Calculated properties

crystal & symmetry & system & functional & principal ¹³C hyperfine value (smallest in size) [MHz] & principal ¹³C hyperfine value (middle in size) [MHz] & principal ¹³C hyperfine value (largest in size) [MHz] & core-polarization part of the isotropic ¹³C hyperfine coupling [MHz] \\
\hline
4H-SiC & P6_3mc & B_Si-Sc_Si, 4H polytype, charge -1, spin 1/2, on the hexagonal site of Si and the quasi-cubic site of Si, about Cs symmetry, nucleus: C with 1 B at 1.69 Å, 2 Si at 1.88 Å and 1 Sc at 2.15 Å, with the most spin & DFT-HSE06 & 18.1 & 18.6 & 191 & -66.4 \\